Simulation summary

formula & symmetry & system & theory & ε$_{inf}$ specified in the AMSET settings \\
\hline
cinnabar-type HgSe & - & temperature: 600, bands: hse06, carriers: electrons, doping: 19 & perturbation theory (r2SCAN) & 10.1 \\
ordered SnTe$_{0.2}$S$_{0.8}$ & Cmc2$_1$ & - & perturbation theory (r2SCAN) & 12.5 \\
Bi4Te5S & R-3m & temperature: 300, bands: hse06, carriers: electrons, doping: 19 & perturbation theory (r2SCAN) & 21.0 \\
Cu$_3$WSbTe$_3$ & R3m & temperature: 900, bands: hse06, carriers: electrons, doping: 19 & perturbation theory (r2SCAN) & 10.6 \\
TaCu$_3$Po$_4$ & P$\bar{4}$3m & temperature: 900, bands: hse06, carriers: electrons, doping: 19 & perturbation theory (r2SCAN) & 9.9 \\
ScGeSbTe$_4$ & Pnma & temperature: 900, bands: hse06, carriers: holes, doping: 19 & perturbation theory (r2SCAN) & 18.5 \\
ordered Sn$_{0.5}$Ge$_{0.5}$Se & Cm & temperature: 900, bands: hse06, carriers: holes, doping: 19 & perturbation theory (r2SCAN) & 22.5 \\
OsW2Te4 & P-1 & temperature: 600, bands: hse06, carriers: electrons, doping: 19 & perturbation theory (r2SCAN) & 16.3 \\